First-principles data

DFT-HSE06 gives the (11-20) facet of Ag4AlCu3 (space group R3m) (slab thickness = 5.6 Å) a work function of 4.09 eV.
DFT-HSE06 gives the (11-20) surface of PtNi2Cu3 (space group P3m1) (7.8 Å film) a theoretical band gap of 0.00 eV.
r2SCAN+rVV10 gives a two-dimensional (2D) nanosheet of At2Pb (space group R-3m) (N = 2 layers) a theoretical smallest direct gap of 2.276 eV.
HSEsol predicts that the (11-20) surface of CdHgSSe (space group P3m1) (10.6 Å film) has a theoretical smallest direct gap of 1.732 eV.
DFT-r2SCAN gives the (110) facet of Al5MgSc4 (space group P4/mmm) (slab thickness = 4.5 Å) a work function of 3.49 eV.
DFT-HSE06 gives La replacing Ba in B2BaMgO5 (space group C2) (1 in every 6 substituted) (remark: doubtful: it includes the strain energy of another functional's geometry) a substitution energy of 1.81 eV.
HSE12s predicts that InP has a theoretical band gap of 1.44 eV. In experiments on InP (F-43m), the band gap is 1.35 eV (cubic (-43m)).
DFT-PBEsol predicts that LuCuSi (space group P63/mmc) has a density of states within about 0.4 eV of the Fermi level of 0.393 states/eV per atom.